Calculated properties

Q: What does DFT-PBEsol give for tetragonal MoN₅Ti₄ in I4/mmm, no. 139?
A: The computed energy band gap is 0.00 eV.

Q: What does DFT-HSE06 give for rhombohedral Ga₄NiPt₂Y in R-3m, no. 166?
A: The computed energy band gap is 0.00 eV.

Task: estimate the DFT-HSE06 result for tetragonal AuCuLaSn₂ in I-4m2, no. 119 (on the lattice of LaCuAuGe2).
Answer: computed energy band gap 0.00 eV

Task: estimate the LDA+U result for alpha-manganese sulphate (+1.5% shear strain between [010] and [100]).
Answer: computed energy band gap 3.22 eV

Q: What does DFT-PBEsol give for rhombohedral AsO₆PSc₂ in R3m, no. 160?
A: The computed energy band gap is 3.53 eV.

Q: What does rev-vdW-DF2 give for hexagonal MoS₄Se₂Ta₂ in P-6m2, no. 187 (+3% biaxial strain in the (0001) plane)?
A: The computed energy band gap is 0.00 eV.

Q: What does DFT (LDA) give for orthorhombic InN₃ScY in Imm2, no. 44?
A: The computed energy band gap is 1.10 eV.

Task: estimate the DFT-HSE06 result for orthorhombic ordered Ge₀.₇₅Si₀.₂₅ in Pmma, no. 51.
Answer: computed energy band gap 0.97 eV

Task: estimate the GAM result for orthorhombic Au₂I₄NaTl in I222, no. 23.
Answer: computed energy band gap 2.56 eV

Q: What does DFT-r2SCAN give for a free-standing 2D crystal of aluminum monoselenide (AlSe)?
A: The computed energy band gap is 2.29 eV.

Task: estimate the HSE06+D3(BJ) result for AlSe2 in Pa-3.
Answer: computed energy band gap 0.00 eV

Task: estimate the OFR2 result for monoclinic Cr₃Pd₇ in C2/m, no. 12 (spins ferromagnetic).
Answer: computed energy band gap 0.00 eV